Formula, Space group, System, experimental value, Functional, Remark, Result
rubidium monoxide, P-3m1, (0001)-oriented surface, -, r2SCAN+rVV10, -, ionization energy 1.41 eV
bismuth arsenide, R3c, -, -, r2SCAN+rVV10, -, "barrier to sliding 11.16 meV/Å²; barrier to sliding, at the harder gap if there are two 11.16 meV/Å²"
strontium oxide, R-3m, (01-12)-oriented surface, -, DFT (r2SCAN), "on (01−12), C next to Sr, H to O", energy of CH4's fragments side by side in r2SCAN 0.01 eV
InNdNi4, F-43m, "(311)-oriented surface, spin-paired calculation", -, DFT (r2SCAN), -, surface energy 1.54 J/m2
Nb3O10Rb2Sr2, I4/mmm, -, -, r2SCAN+rVV10, -, shear modulus 54 GPa; Young's modulus 140 GPa
O8Ti3Zn2, P3m1, -, -, hybrid DFT (HSE06), -, formation energy -2.57 eV/atom
BiLiMg7O16Sn3, P1, -, -, hybrid DFT (HSE06), -, calculated least direct gap 3.35 eV
AlCuF6, R-3, start: r²SCAN, -, spin-polarised G0W0 from r2SCAN (with r2SCAN+U's spin-orbit coupling added), -, band gap by G0W0 from r2SCAN with spin-orbit coupling 4.37 eV; splitting of the conduction edge between the spins by G0W0 from r2SCAN with spin-orbit coupling 6.00 eV; margin from the conduction edge up to the lowest empty d level by G0W0 from r2SCAN with spin-orbit coupling 0.00 eV
Ca2O6PbZr, P21/c, neutral vacant O site (VO), -, DFT (r2SCAN), -, change of the net moment by a vacancy 0.00 μB
BiLaO6Sc2, Pmc21, -, -, hybrid DFT (HSE06), -, net magnetic moment 0.00 μB/atom
Hf8N2O, C2/m, -, -, r2SCAN+rVV10, -, formation energy -1.31 eV/atom
Li2PbZn3O6, P31m, -, -, r2SCAN+rVV10, -, net magnetic moment 0.00 μB/atom
AgAlCuGaS4, I-4, -, -, r2SCAN+rVV10, -, volume 19.6 Å³/atom
Ba24I29LiSb6, Cm, (100)-oriented surface, -, DFT (r2SCAN), may be polar, surface energy 0.14 J/m2
AlCuMo2O8, P-1, -, -, DFT (r2SCAN), -, shear modulus 10 GPa; Young's modulus 21 GPa
AgTa5, Cmmm, -, -, DFT (r2SCAN), -, formation energy 0.12 eV/atom
Al7IrRe5, I4mm, (001)-oriented surface, -, DFT-PBEsol, -, surface energy 1.80 J/m2
Ge2Ir4O3, P-1, -, -, DFT (r2SCAN), the magnetic order is undecided, largest atomic moment 0.17 μB; magnetisation 0.00 T; size of the spin polarisation at Fermi level 0.00 %; lead of parallel spins over the best other order -3 meV per magnetic atom
AuCaHgLaO4, P2/m, -, -, hybrid DFT (HSE06), -, calculated band gap 3.57 eV
Cr2Ta2S7, P3, -, -, DFT (r2SCAN), -, bulk modulus 62 GPa
Ba2TiGe2O8, P4bm, -, -, DD-r2SCANH with spin-orbit coupling, -, calculated band gap 7.10 eV
O6SiTh2, C2/c, -, -, hybrid DFT (HSE06), -, calculated least direct gap 6.18 eV; calculated band gap with spin-orbit coupling 6.08 eV
Be3Cd4S8Zn, P1, (120)-oriented surface, -, r2SCAN+rVV10, -, surface energy 0.62 J/m2
copper molybdate-III, -, (001)-oriented surface, -, r2SCAN+U+rVV10, -, surface energy 0.65 J/m2
chalcopyrite lithium gallium telluride, I-42d, -, band gap 2.31 eV (chalcopyrite), hybrid DFT (HSE06), -, calculated band gap 2.53 eV
aluminum nitride, Pm-3n, -, AlN (phase not stated): band gap 6.0 eV (gate dielectric), hybrid DFT (HSE06), -, calculated band gap 3.95 eV
RbMgAs, P4/nmm, -, -, HSE06+D3, -, formation energy -0.82 eV/atom
Au3In7, Im-3m, -, -, DFT (r2SCAN), -, formation energy -0.19 eV/atom
BBa2GeNSi, Imm2, -, -, r2SCAN+rVV10, -, formation energy -0.87 eV/atom
C2HgPS2Ta4, P-6m2, -, -, DFT (r2SCAN), -, volume 16.6 Å³/atom
AlTiZn2, P4/mmm, -, -, DFT (r2SCAN), -, volume 14.8 Å³/atom
FeRuGa6, Cmmm, (021) surface, -, DFT (r2SCAN), "on (021), with the saddle 0.73 eV below the gas", barrier to splitting gaseous H2 in r2SCAN 0 eV